Relaxed structures from a DFT study of a Si dangling bond (backed by two Si and one Ge, a model of the Pb1 centre) near the interface of SiO2 on Si0.75Ge0.25(001) strained to Si

They can include metastable forms and reference structures, such as a clean host or a free molecule. Learned potentials proposed many of the starting structures, and made any amorphous part.

A reaction's end (FGe20H5O69Si113, charge +1, net moment 1 μB), relaxed in r2SCAN:
208
Lattice="10.8886 0 0 0 10.8886 0 0.5327 0.1803 30.2467" pbc="T T T"
O 2.816 8.208 0.149
O 8.329 2.72 0.243
Si 4.407 4.121 0.628
Si 1.657 7.112 0.583
Si 3.94 9.328 0.617
Si 1.285 1.29 0.704
Si 7.452 7.388 0.747
Si 9.144 9.112 0.734
Si 7.254 1.574 0.753
Si 9.444 3.791 0.823
Si 2.812 5.423 1.833
Si 5.581 8.212 1.932
Si 2.832 0.051 1.959
Si 5.685 2.777 2.045
Si 8.319 5.535 1.955
Si 0.095 8.213 1.955
Si 8.293 10.857 2.084
Si 0.048 2.62 2.168
Si 4.201 6.785 3.246
Si 4.214 1.416 3.314
Si 1.498 4.084 3.308
Si 1.469 9.566 3.328
Si 6.998 4.162 3.385
Si 9.696 6.818 3.363
Si 6.85 9.562 3.396
Si 9.612 1.288 3.506
Si 2.866 8.182 4.638
Si 2.872 2.771 4.697
Ge 0.131 5.422 4.747
Ge 5.528 5.455 4.73
Si 8.292 8.197 4.698
Ge 5.502 0.031 4.775
Si 8.307 2.765 4.765
Ge 0.121 10.829 4.827
Ge 1.514 1.406 6.135
Si 4.184 4.09 6.144
Ge 1.528 6.846 6.112
Ge 6.936 6.851 6.131
Si 4.146 9.512 6.125
Ge 6.922 1.421 6.16
Si 9.65 4.07 6.165
Si 9.604 9.488 6.178
Si 11.006 2.737 7.537
Si 5.537 2.765 7.537
Si 8.285 5.436 7.51
Si 2.857 5.459 7.524
Si 5.533 8.205 7.511
Si 10.995 8.159 7.518
Si 2.835 10.883 7.518
Si 8.281 10.896 7.528
Si 4.175 1.39 8.86
Si 9.622 1.389 8.892
Si 1.5 4.08 8.875
Si 6.924 4.096 8.896
Si 4.188 6.847 8.893
Si 9.641 6.792 8.865
Si 1.467 9.523 8.873
Si 6.905 9.543 8.877
Si 8.28 8.16 10.195
Si 2.864 2.752 10.252
Si 8.288 2.76 10.278
Ge 10.991 5.405 10.262
Ge 5.533 5.452 10.286
Si 2.838 8.21 10.267
Ge 5.514 10.916 10.256
Ge 10.973 10.872 10.262
Ge 1.509 1.382 11.647
Si 9.583 9.479 11.607
Ge 6.879 1.43 11.682
Si 4.168 4.086 11.699
Si 9.638 4.076 11.701
Ge 1.493 6.801 11.665
Ge 6.957 6.839 11.676
Si 4.154 9.579 11.674
Si 8.2 10.807 12.946
Si 11.008 2.702 13.037
Si 10.924 8.13 12.983
Si 5.536 8.232 12.985
Si 5.516 2.802 13.127
Si 8.313 5.447 13.086
Si 2.859 5.452 13.105
Si 2.828 10.918 13.104
Si 9.618 1.216 14.225
Si 1.418 9.433 14.304
Si 4.264 6.891 14.392
Si 6.873 9.535 14.407
Si 4.151 1.458 14.506
Si 1.488 4.022 14.468
Si 6.935 4.16 14.48
Si 9.592 6.872 14.47
Si 8.367 2.643 15.584
Si 10.915 10.728 15.615
Si 2.837 8.215 15.702
Ge 11.071 5.595 15.844
Si 8.251 8.28 15.829
Ge 5.524 10.922 15.787
Si 3.058 2.998 15.947
Ge 5.783 5.763 15.868
O 1.13 0.846 16.304
Si 10.293 3.546 16.531
Si 4.205 4.646 17.101
Si 1.855 6.668 17.14
Si 3.985 9.672 17.103
Si 9.426 9.782 17.148
Si 0.926 1.952 17.466
O 2.409 2.593 17.46
Ge 6.952 7.205 17.52
Si 8.005 1.637 17.643
O 3.008 5.637 17.641
O 8.424 10.965 17.741
H 3.051 10.589 17.81
O 6.653 2.063 18.414
O 4.946 4.062 18.421
O 1.119 7.272 18.448
F 9.114 2.471 18.49
O 9.968 8.951 18.452
Si 5.35 8.595 18.623
O 0.438 1.191 18.79
Si 6.254 3.471 19.143
O 7.525 4.495 19.098
O 9.625 6.373 19.153
Si 10.631 7.662 19.197
Si 8.034 6.025 19.381
O 5.965 9.861 19.474
O 4.725 7.559 19.737
Si 10.977 1.195 20.382
O 5.84 3.162 20.65
O 9.385 1.1 20.728
O 11.027 8.099 20.695
O 0.69 2.574 20.931
O 4.709 0.803 21.041
O 7.796 6.312 20.968
Si 5.674 10.403 20.983
O 0.751 10.723 20.976
O 3.268 2.944 21.281
Si 4.562 7.667 21.358
Si 4.737 2.352 21.514
O 1.607 4.949 21.649
O 7.088 10.849 21.595
O 3.045 7.253 21.723
Si 10.974 9.404 21.658
Si 1.793 3.331 21.833
O 4.941 9.191 21.781
Si 8.638 0.222 21.884
O 9.404 9.689 21.95
O 5.543 6.655 22.135
Si 7.037 6.112 22.403
Si 2.355 6.054 22.568
O 7.018 4.558 22.873
O 5.246 2.533 23.038
O 0.855 9.122 23.036
O 8.763 0.995 23.284
O 1.525 2.817 23.334
O 3.517 5.237 23.344
O 7.694 6.988 23.593
O 1.377 6.658 23.695
Si 6.242 3.519 23.861
H 1.974 3.23 24.081
Si 0.686 8.023 24.212
O 10.028 7.712 24.452
Si 8.118 1.221 24.744
O 7.249 2.587 24.707
O 5.378 4.391 24.915
Si 3.947 5.13 24.892
Si 8.586 7.223 24.928
O 7.204 10.816 25.138
O 2.774 4.214 25.547
O 4.053 6.593 25.554
O 1.337 8.569 25.565
O 8.706 5.818 25.74
O 9.35 1.427 25.766
O 7.985 8.386 25.892
O 5.461 8.837 25.936
H 2.799 10.585 26.035
Si 6.902 9.569 26.142
O 0.77 2.713 26.386
Si 4.559 7.679 26.648
Si 2.144 9.436 26.668
Si 2.048 3.585 26.848
Si 10.174 2.25 26.879
O 9.361 3.619 27.211
Si 8.97 5.197 27.215
O 3.273 8.427 27.29
O 3.121 2.629 27.58
O 6.939 10.197 27.643
O 5.29 4.169 27.655
O 1.643 4.807 27.816
O 5.417 6.85 27.756
O 1.113 9.979 27.793
O 10.188 6.044 27.902
O 5.38 1.462 27.963
O 10.376 1.218 28.12
O 7.611 5.368 28.068
Si 4.575 2.833 28.249
Si 6.027 5.461 28.329
Si 6.163 0.247 28.709
Si 0.582 5.556 28.772
Si 11.033 10.785 28.805
O 9.916 9.765 29.404
O 1.374 6.765 29.498
O 5.11 10.21 29.527
H 7.698 7.337 29.56
O 7.228 0.949 29.696
O 4.425 3.125 29.839
O 10.915 4.485 29.841
O 5.763 5.383 29.936
H 2.334 2.415 29.956
O 0.959 0.344 30.126

A reaction's end (FGe20H5O69Si113, charge +1, net moment 1 μB), relaxed in r2SCAN:
208
Lattice="10.8886 0 0 0 10.8886 0 0.5327 0.1803 30.2467" pbc="T T T"
O 8.325 2.702 0.241
O 2.814 8.19 0.156
Si 4.396 4.106 0.626
Si 1.656 7.093 0.587
Si 3.935 9.312 0.624
Si 1.276 1.266 0.703
Si 7.247 1.558 0.75
Si 7.445 7.366 0.744
Si 9.132 9.093 0.73
Si 9.443 3.772 0.822
Si 2.808 5.407 1.837
Si 0.086 8.193 1.95
Si 5.578 8.191 1.931
Si 2.822 0.03 1.963
Si 5.674 2.757 2.039
Si 8.314 5.513 1.95
Si 8.284 10.838 2.08
Si 0.045 2.601 2.166
Si 4.198 6.765 3.246
Si 4.208 1.394 3.314
Si 1.496 4.062 3.305
Si 1.461 9.541 3.328
Si 6.991 4.139 3.379
Si 9.691 6.796 3.358
Si 6.846 9.54 3.394
Si 9.608 1.266 3.501
Si 2.86 8.158 4.636
Si 2.868 2.75 4.696
Ge 0.127 5.397 4.74
Ge 5.525 5.432 4.727
Si 8.288 8.175 4.694
Si 8.3 2.74 4.759
Ge 0.114 10.807 4.825
Ge 5.498 10.896 4.772
Ge 1.507 1.384 6.131
Si 4.183 4.066 6.142
Ge 1.523 6.817 6.109
Ge 6.934 6.826 6.126
Si 4.142 9.486 6.121
Ge 6.919 1.394 6.157
Si 9.649 4.045 6.155
Si 9.599 9.463 6.174
Si 5.535 2.737 7.532
Si 10.996 2.711 7.534
Si 2.854 5.431 7.522
Si 8.289 5.411 7.498
Si 10.992 8.133 7.51
Si 5.53 8.178 7.507
Si 2.831 10.859 7.509
Si 8.276 10.868 7.528
Si 4.171 1.359 8.854
Si 9.618 1.357 8.894
Si 1.497 4.048 8.871
Si 6.935 4.065 8.877
Si 4.184 6.822 8.889
Si 9.635 6.771 8.857
Si 1.465 9.496 8.86
Si 6.898 9.518 8.878
Si 2.854 2.707 10.248
Ge 10.993 5.389 10.246
Si 8.274 8.135 10.196
Si 8.274 2.723 10.276
Ge 5.542 5.413 10.257
Si 2.843 8.204 10.261
Ge 10.971 10.833 10.258
Ge 5.505 10.888 10.259
Ge 1.499 6.792 11.64
Si 9.57 9.46 11.611
Ge 1.521 1.31 11.655
Ge 6.858 1.399 11.696
Si 4.186 4.043 11.658
Si 9.65 4.038 11.668
Ge 6.93 6.814 11.662
Si 4.153 9.56 11.696
Si 11.018 2.659 13.001
Si 2.908 5.441 13.023
Si 8.288 5.387 13.034
Si 10.94 8.124 12.971
Si 5.537 8.217 13.008
Si 8.192 10.791 12.964
Si 5.473 2.759 13.145
Si 2.849 10.893 13.17
Si 9.595 1.232 14.223
Si 1.583 4.007 14.319
Si 4.268 6.84 14.383
Si 9.545 6.872 14.389
Si 1.405 9.41 14.354
Si 6.851 9.524 14.44
Si 6.933 4.092 14.452
Si 4.128 1.455 14.625
Ge 10.679 5.078 15.391
Si 8.222 2.511 15.624
Si 10.901 10.762 15.61
Si 2.791 8.09 15.715
Ge 5.818 5.719 15.827
Si 8.256 8.221 15.82
Ge 5.516 10.889 15.929
Si 2.966 3.067 16.036
O 1.021 0.967 16.311
Si 9.82 3.533 16.897
F 0.959 5.619 17.048
Si 3.949 9.548 17.113
Si 9.455 9.723 17.106
Si 7.258 1.06 17.181
Si 4.317 4.626 17.162
Si 0.682 2.064 17.463
O 2.138 2.792 17.477
Si 2.109 6.713 17.465
Ge 6.996 7.136 17.534
O 8.365 10.832 17.652
H 2.99 10.442 17.823
O 3.33 5.747 17.89
O 5.191 3.926 18.332
O 10.066 8.938 18.409
O 6.902 1.943 18.501
Si 5.39 8.558 18.631
O 1.319 7.405 18.68
O 11.121 1.24 18.77
Si 6.479 3.37 19.133
O 7.753 4.401 19.117
O 9.737 6.404 19.194
Si 10.716 7.718 19.263
Si 8.155 5.974 19.386
O 5.94 9.899 19.425
O 4.834 7.547 19.795
Si 10.944 1.307 20.379
O 5.976 3.146 20.633
O 9.367 1.303 20.784
O 0.777 2.669 20.82
O 10.978 8.199 20.771
Si 5.666 10.477 20.93
O 4.678 0.864 20.982
O 7.822 6.27 20.954
O 0.71 10.835 20.984
O 3.36 3.093 21.184
Si 4.637 7.72 21.402
Si 4.788 2.414 21.459
O 7.066 10.984 21.517
O 1.645 5.044 21.597
Si 1.869 3.425 21.74
O 3.106 7.335 21.74
Si 10.929 9.532 21.69
O 4.99 9.263 21.772
Si 8.597 0.37 21.878
O 9.358 9.834 21.94
O 5.614 6.732 22.212
Si 7.098 6.126 22.416
Si 2.366 6.142 22.548
O 7.032 4.582 22.913
O 5.245 2.579 23.003
O 0.795 9.26 23.076
O 1.603 2.858 23.224
O 8.68 1.091 23.305
O 3.494 5.308 23.351
O 1.353 6.764 23.629
O 7.832 6.998 23.561
Si 6.217 3.549 23.875
H 2.024 3.258 23.994
Si 0.709 8.122 24.222
O 10.08 7.796 24.584
Si 8.054 1.25 24.778
O 7.172 2.608 24.773
O 5.338 4.426 24.91
Si 3.906 5.157 24.898
Si 8.627 7.249 24.951
O 7.162 10.821 25.141
O 2.735 4.211 25.515
O 1.463 8.647 25.526
O 3.992 6.599 25.604
O 9.296 1.432 25.793
O 8.728 5.834 25.751
O 7.949 8.387 25.889
O 5.429 8.831 25.939
Si 6.869 9.568 26.142
H 2.868 10.656 26.162
O 0.749 2.689 26.367
Si 4.539 7.682 26.68
Si 2.185 9.479 26.708
Si 2.022 3.574 26.822
Si 10.154 2.247 26.886
O 9.366 3.629 27.221
Si 8.969 5.205 27.225
O 3.279 8.447 27.353
O 3.107 2.632 27.554
O 6.912 10.191 27.643
O 5.279 4.165 27.651
O 1.612 4.794 27.789
O 5.413 6.848 27.769
O 1.087 9.973 27.792
O 10.173 6.053 27.933
O 5.356 1.457 27.967
O 10.363 1.217 28.128
O 7.6 5.362 28.062
Si 4.554 2.832 28.241
Si 6.019 5.452 28.331
Si 6.143 0.243 28.712
Si 0.576 5.542 28.775
Si 11.012 10.777 28.81
O 9.893 9.753 29.401
O 1.387 6.739 29.497
O 5.097 10.206 29.536
H 7.691 7.317 29.556
O 7.217 0.944 29.688
O 4.393 3.126 29.829
O 10.92 4.463 29.842
H 2.326 2.375 29.942
O 5.76 5.366 29.938
O 0.936 0.321 30.136

A reaction's end (FGe20H5O69Si113, charge +1, net moment 1 μB), relaxed in r2SCAN:
208
Lattice="10.8886 0 0 0 10.8886 0 0.5327 0.1803 30.2467" pbc="T T T"
O 8.335 2.71 0.248
O 2.817 8.202 0.151
Si 4.408 4.119 0.614
Si 1.658 7.105 0.576
Si 3.942 9.324 0.61
Si 1.28 1.279 0.688
Si 7.254 1.566 0.744
Si 7.452 7.376 0.742
Si 9.142 9.105 0.724
Si 9.45 3.783 0.821
Si 2.818 5.42 1.838
Si 5.585 8.205 1.933
Si 2.829 0.044 1.957
Si 5.683 2.772 2.042
Si 8.321 5.527 1.959
Si 0.094 8.208 1.956
Si 8.297 10.85 2.088
Si 0.059 2.614 2.167
Si 4.205 6.782 3.244
Si 4.217 1.407 3.309
Si 1.506 4.078 3.306
Si 1.472 9.558 3.324
Si 6.999 4.153 3.381
Si 9.701 6.81 3.362
Si 6.855 9.554 3.395
Si 9.618 1.286 3.5
Si 2.878 2.763 4.706
Ge 5.536 5.454 4.738
Si 2.871 8.177 4.652
Si 8.299 8.19 4.709
Ge 5.51 0.028 4.782
Si 8.311 2.761 4.777
Ge 0.142 5.416 4.754
Ge 0.127 10.823 4.834
Ge 1.521 1.397 6.14
Si 4.194 4.083 6.144
Ge 1.535 6.837 6.122
Ge 6.945 6.843 6.138
Si 4.157 9.507 6.131
Ge 6.93 1.412 6.166
Si 9.664 4.066 6.17
Si 9.613 9.483 6.181
Si 2.87 5.449 7.541
Si 8.304 5.435 7.526
Si 5.542 8.198 7.53
Si 11.006 8.158 7.535
Si 2.847 10.877 7.537
Si 8.293 10.89 7.548
Si 11.016 2.727 7.557
Si 5.549 2.763 7.552
Si 4.186 1.387 8.871
Si 9.638 1.374 8.913
Si 1.515 4.07 8.889
Si 6.948 4.089 8.899
Si 4.203 6.833 8.905
Si 9.65 6.799 8.882
Si 1.479 9.518 8.887
Si 6.915 9.539 8.892
Si 8.291 8.169 10.232
Si 2.881 2.743 10.282
Si 8.3 2.75 10.299
Ge 5.569 5.445 10.302
Ge 11.003 5.404 10.275
Si 2.849 8.2 10.284
Ge 5.528 10.915 10.281
Ge 10.994 10.863 10.304
Ge 1.529 1.375 11.684
Ge 6.897 1.423 11.709
Si 4.214 4.073 11.704
Si 9.651 4.07 11.709
Ge 1.512 6.787 11.675
Ge 6.973 6.837 11.704
Si 9.593 9.481 11.656
Si 4.164 9.569 11.684
Si 10.929 8.092 13.009
Si 5.553 8.241 13.014
Si 8.229 10.838 13.012
Si 11.035 2.724 13.061
Si 2.904 5.435 13.091
Si 8.328 5.435 13.111
Si 2.853 10.903 13.14
Si 5.542 2.789 13.171
Si 9.611 1.31 14.284
Si 1.412 9.419 14.304
Si 1.54 4.056 14.429
Si 4.263 6.891 14.388
Si 6.878 9.537 14.441
Si 6.967 4.149 14.523
Si 9.638 6.803 14.513
Si 4.189 1.419 14.551
Si 10.902 10.738 15.589
Si 8.364 2.674 15.739
Si 2.797 8.167 15.711
Ge 11.07 5.413 15.849
Si 8.269 8.231 15.818
Si 3.043 2.974 15.935
Ge 5.765 5.756 15.87
Ge 5.572 10.923 15.918
O 1.142 0.814 16.291
Si 10.14 3.557 16.989
Si 4.195 4.607 17.094
Si 1.805 6.586 17.136
Si 3.947 9.62 17.106
Si 9.418 9.77 17.111
Si 7.286 1.169 17.173
Si 0.878 1.935 17.43
O 2.372 2.577 17.436
Ge 6.941 7.198 17.51
O 3.009 5.604 17.652
O 8.365 10.918 17.654
H 3.023 10.542 17.819
O 4.97 3.948 18.357
O 1.102 7.24 18.443
O 10.005 8.999 18.43
O 6.783 2.015 18.468
F 9.85 3.853 18.547
Si 5.337 8.579 18.619
O 0.345 1.184 18.755
Si 6.29 3.417 19.118
O 7.483 4.514 19.102
O 9.579 6.458 19.173
Si 10.631 7.698 19.183
Si 8.011 6.034 19.379
O 5.93 9.877 19.449
O 4.759 7.542 19.758
Si 10.934 1.246 20.346
O 5.844 3.138 20.627
O 9.342 1.185 20.699
O 11.043 8.153 20.676
O 0.686 2.616 20.87
O 4.652 0.81 21.02
O 7.758 6.32 20.967
Si 5.644 10.429 20.956
O 0.713 10.791 20.978
O 3.261 2.992 21.25
Si 4.569 7.682 21.37
Si 4.715 2.363 21.482
O 1.591 4.989 21.619
Si 10.942 9.459 21.629
O 7.049 10.911 21.561
O 3.043 7.286 21.721
Si 8.603 0.277 21.834
Si 1.777 3.368 21.783
O 4.944 9.211 21.774
O 9.362 9.736 21.882
O 5.529 6.68 22.186
Si 7.023 6.115 22.405
Si 2.333 6.088 22.545
O 6.997 4.56 22.873
O 5.213 2.539 23.014
O 0.796 9.178 23.026
O 8.736 1.009 23.262
O 1.497 2.848 23.284
O 3.479 5.259 23.336
O 7.71 6.98 23.591
O 1.348 6.701 23.663
Si 6.211 3.515 23.842
H 1.958 3.249 24.028
Si 0.67 8.067 24.189
O 10.024 7.748 24.489
Si 8.094 1.224 24.72
O 7.208 2.578 24.7
O 5.347 4.388 24.9
Si 3.922 5.136 24.874
Si 8.584 7.226 24.929
O 7.196 10.808 25.127
O 2.753 4.217 25.535
O 1.359 8.611 25.529
O 4.035 6.59 25.557
O 8.716 5.818 25.74
O 9.323 1.437 25.75
O 7.958 8.371 25.901
O 5.44 8.843 25.935
Si 6.888 9.566 26.13
H 2.818 10.613 26.072
O 0.757 2.702 26.379
Si 4.544 7.68 26.642
Si 2.147 9.449 26.66
Si 2.034 3.58 26.83
Si 10.156 2.246 26.862
O 9.357 3.619 27.218
Si 8.965 5.197 27.211
O 3.26 8.427 27.293
O 3.111 2.63 27.57
O 5.283 4.171 27.65
O 6.929 10.198 27.634
O 1.63 4.797 27.808
O 5.405 6.854 27.755
O 1.102 9.972 27.788
O 10.176 6.043 27.917
O 5.373 1.465 27.966
O 10.355 1.21 28.105
O 7.604 5.37 28.062
Si 4.564 2.835 28.237
Si 6.02 5.464 28.316
Si 6.158 0.247 28.698
Si 0.578 5.549 28.766
Si 11.02 10.782 28.789
O 9.906 9.758 29.399
O 1.378 6.754 29.496
O 5.109 10.21 29.525
H 7.698 7.323 29.555
O 7.226 0.943 29.691
O 4.412 3.128 29.831
O 10.923 4.48 29.847
H 2.336 2.399 29.941
O 5.761 5.383 29.928
O 0.939 0.342 30.119

A reaction's end (FGe20H5O69Si113, charge +1, net moment 1 μB), relaxed in r2SCAN:
208
Lattice="10.8886 0 0 0 10.8886 0 0.5327 0.1803 30.2467" pbc="T T T"
O 2.818 8.196 0.156
O 8.329 2.708 0.251
Si 4.412 4.106 0.633
Si 1.662 7.099 0.59
Si 3.939 9.32 0.623
Si 1.282 1.282 0.706
Si 9.143 9.1 0.742
Si 7.254 1.561 0.76
Si 9.443 3.78 0.832
Si 7.454 7.375 0.754
Si 2.82 5.412 1.837
Si 5.584 8.203 1.935
Si 2.828 0.04 1.963
Si 8.322 5.523 1.963
Si 0.098 8.199 1.958
Si 5.685 2.761 2.051
Si 8.296 10.846 2.092
Si 0.052 2.613 2.174
Si 4.207 6.774 3.248
Si 4.216 1.399 3.319
Si 1.507 4.074 3.312
Si 1.471 9.552 3.331
Si 7 4.148 3.389
Si 9.703 6.804 3.368
Si 6.855 9.549 3.401
Si 9.618 1.277 3.51
Si 2.872 8.171 4.639
Si 2.879 2.759 4.701
Ge 5.535 5.444 4.732
Si 8.299 8.184 4.702
Si 8.313 2.754 4.768
Ge 0.142 5.41 4.753
Ge 0.127 10.817 4.83
Ge 5.509 10.907 4.782
Ge 1.521 1.393 6.137
Si 4.195 4.076 6.146
Ge 1.54 6.835 6.118
Ge 6.945 6.836 6.133
Si 4.153 9.495 6.128
Ge 6.933 1.407 6.163
Si 9.659 4.059 6.167
Si 9.612 9.475 6.18
Si 11.011 2.722 7.539
Si 5.552 2.754 7.539
Si 2.874 5.446 7.527
Si 8.299 5.426 7.513
Si 5.542 8.188 7.513
Si 11.006 8.151 7.52
Si 2.844 10.87 7.518
Si 8.294 10.883 7.533
Si 4.188 1.374 8.855
Si 9.637 1.369 8.902
Si 1.508 4.07 8.866
Si 6.947 4.079 8.897
Si 4.211 6.825 8.902
Si 9.649 6.791 8.868
Si 1.478 9.513 8.876
Si 6.913 9.53 8.876
Si 2.873 2.737 10.235
Si 8.289 8.162 10.204
Si 8.301 2.739 10.287
Ge 5.574 5.434 10.296
Ge 11.002 5.398 10.25
Si 2.854 8.199 10.259
Ge 5.528 10.903 10.255
Ge 10.991 10.859 10.282
Ge 1.503 6.795 11.647
Si 9.581 9.483 11.631
Ge 1.536 1.374 11.655
Ge 6.886 1.411 11.696
Si 4.191 4.052 11.673
Si 9.66 4.062 11.689
Ge 6.992 6.826 11.696
Si 4.172 9.559 11.668
Si 11.043 2.717 13.033
Si 2.895 5.438 13.045
Si 10.93 8.117 12.973
Si 5.561 8.229 12.987
Si 8.207 10.818 13
Si 5.505 2.767 13.136
Si 8.36 5.421 13.098
Si 2.869 10.91 13.106
Si 9.639 1.276 14.259
Si 1.414 9.447 14.264
Si 1.575 4.023 14.412
Si 6.928 4.143 14.449
Si 4.254 6.869 14.35
Si 6.873 9.503 14.445
Si 9.661 6.828 14.49
Si 4.191 1.387 14.563
Si 2.798 8.17 15.603
Si 10.909 10.721 15.596
Si 8.223 2.591 15.652
Ge 11.146 5.481 15.824
Ge 5.762 5.747 15.816
Si 8.262 8.182 15.821
Si 3.05 2.952 15.941
Ge 5.537 10.851 15.932
O 1.088 0.8 16.384
Si 10.118 3.496 16.503
Si 4.274 4.56 17.078
Si 3.897 9.524 17.113
Si 9.437 9.703 17.082
Si 7.274 1.065 17.185
Si 0.799 1.992 17.44
O 2.288 2.64 17.419
Ge 6.937 7.132 17.51
O 8.393 10.853 17.64
O 3.124 5.569 17.715
Si 1.528 5.768 17.833
H 2.984 10.46 17.824
O 5.156 3.924 18.284
O 10.062 8.954 18.398
O 6.859 1.924 18.498
O 1.141 7.178 18.515
Si 5.336 8.533 18.622
O 11.101 1.363 18.786
F 0.976 4.625 18.802
Si 6.43 3.364 19.101
O 7.717 4.377 19.061
O 9.61 6.416 19.171
Si 10.645 7.678 19.21
Si 8.049 5.96 19.361
O 5.911 9.866 19.416
O 4.796 7.511 19.787
Si 10.903 1.301 20.393
O 5.918 3.165 20.602
O 11.016 8.154 20.698
O 9.319 1.251 20.762
O 4.665 0.859 20.947
O 7.729 6.242 20.932
Si 5.628 10.453 20.915
O 0.676 10.798 20.914
O 0.71 2.62 20.96
O 3.31 3.067 21.181
Si 4.752 2.406 21.436
Si 4.587 7.701 21.393
O 7.031 10.926 21.53
Si 10.918 9.484 21.621
O 1.599 5.001 21.683
O 3.062 7.291 21.728
O 4.912 9.254 21.746
Si 1.843 3.385 21.811
Si 8.573 0.296 21.855
O 9.338 9.758 21.86
O 5.573 6.748 22.235
Si 7.048 6.119 22.413
Si 2.347 6.117 22.585
O 6.988 4.574 22.9
O 5.222 2.558 22.977
O 0.78 9.23 23.013
O 8.702 0.987 23.295
O 1.667 2.81 23.304
O 3.499 5.299 23.37
O 7.816 6.98 23.546
O 1.361 6.764 23.678
Si 6.199 3.517 23.854
H 2.078 3.245 24.06
Si 0.693 8.138 24.204
O 10.059 7.816 24.555
O 7.187 2.573 24.709
Si 8.068 1.217 24.756
O 5.331 4.37 24.918
Si 3.918 5.138 24.914
Si 8.618 7.242 24.933
O 7.164 10.807 25.154
O 2.736 4.214 25.541
O 1.431 8.716 25.496
O 4.031 6.581 25.61
O 8.745 5.83 25.733
O 9.306 1.437 25.769
O 7.93 8.364 25.885
O 5.418 8.84 25.969
Si 6.868 9.559 26.155
H 2.89 10.664 26.184
O 0.752 2.69 26.391
Si 4.531 7.678 26.692
Si 2.176 9.493 26.7
Si 2.027 3.57 26.846
Si 10.148 2.247 26.881
O 9.354 3.627 27.213
Si 8.973 5.207 27.213
O 3.243 8.423 27.332
O 3.119 2.627 27.57
O 5.283 4.174 27.659
O 6.929 10.186 27.656
O 1.625 4.789 27.817
O 5.397 6.858 27.799
O 1.085 9.986 27.792
O 10.182 6.047 27.921
O 5.38 1.463 27.966
O 7.602 5.385 28.043
O 10.338 1.214 28.123
Si 4.569 2.833 28.247
Si 6.024 5.461 28.338
Si 6.155 0.244 28.716
Si 0.577 5.545 28.781
Si 11.009 10.788 28.81
O 9.903 9.758 29.412
O 1.381 6.748 29.505
O 5.098 10.212 29.532
H 7.706 7.323 29.566
O 7.222 0.941 29.703
O 4.417 3.121 29.838
O 10.913 4.473 29.849
O 5.785 5.361 29.947
H 2.337 2.402 29.958
O 0.939 0.35 30.127
